Simulation summary

## K2CdTe2 [Ibam, No. 72]
r2SCAN results
remark: doubtful
conduction-band effective mass: 0.24 m_e

## CaZn3SeTe3 [R3m, No. 160], (0001) in-plane biaxial strain of -1.6%
r2SCAN+D3(BJ)-ATM results
orientationally averaged electronic relative permittivity εr,∞: 6.535
mean long-wavelength refractive index: 2.557